Computed values

Zn substituting for Cu in CaLaCuSe2Te (space group Cmcm) (1 in 6) was studied in r²SCAN, where its ΔE_sub equals 0.56 eV.

C substituting for N in HfTiN (space group P3m1) (1 in 9) was studied in r²SCAN, where its ΔE_sub equals 1.87 eV.

In substituting for Sr (6-fold site) in Sr3SiO5 (space group P4/ncc) (1 in 12) was studied in SevenNet-0 (machine-learned potential), where its ΔE_sub equals 3.87 eV.

An Au-on-Ni substitution (site 1 of 2) in AlCuNi2 (space group I-4m2, #119) (substituted fraction x = 1/16) was studied in OFR2 (remark: doubtful: it includes the strain energy of another functional's geometry), where its ΔE_sub equals 0.40 eV.

A Si-on-Ga substitution (site 3 of 3) in Al5Ga3P5As3 (space group Cm, #8) (substituted fraction x = 1/6) was studied in BLYP (remark: doubtful: it includes the strain energy of another functional's geometry), where its ΔE_sub equals 1.59 eV.

Within HSE, a Te-on-Cl substitution (site 1 of 2) in AuFrCl3 (space group I4/mmm, #139) (substituted fraction x = 1/24) (remark: doubtful: it includes the strain energy of another functional's geometry) is found to have a ΔE_sub of 2.55 eV.

Pt substituting for Au (14-fold site) in CaY2Au3 (space group P4/mmm) (1 in 12) was studied in GGA-PBEsol, where its ΔE_sub equals -0.49 eV.

Sb substituting for Se (site 1 of 8) in a sheet of Hf3Ti2Se8Te2 (1 in 16) was studied in optPBE-vdW (remark: doubtful: it includes the strain energy of another functional's geometry), where its ΔE_sub equals 1.93 eV.

A Ge-on-Au substitution in A15 AuV3 (substituted fraction x = 1/8) was studied in MS-PBEl (remark: doubtful: it includes the strain energy of another functional's geometry), where its ΔE_sub equals -1.36 eV.

Within GGA-PBEsol, a Li-on-Hg substitution in HgCd2Se3 (space group Imm2, #44) (substituted fraction x = 1/5) (remark: doubtful: it relaxed to a cell whose proportions differ from the given one's by over 8%) is found to have a ΔE_sub of -0.91 eV.

Within r²SCAN+rVV10, a Se-on-S substitution (site 1 of 2) in CdS (cadmium sulfide) (space group Pmmn, #59) (substituted fraction x = 1/12) is found to have a ΔE_sub of 0.28 eV.

A Cl-on-S substitution (next to 2 Mo and 1 V) in VMo2ZrS8 (space group Pmm2, #25) (substituted fraction x = 1/16) was studied in DFT-LDA (remark: doubtful: it includes the strain energy of another functional's geometry), where its ΔE_sub equals -0.52 eV.